First-principles data

Task: estimate the DFT-PBEsol result for Hf diffusion along the Σ11 (113)[1-10] symmetric tilt grain boundary in fcc Ir (remark: the same calculation in r2SCAN missed its lab check).
Answer: E_seg relative to the most stable bulk Ir site (negative = bound) -0.34 eV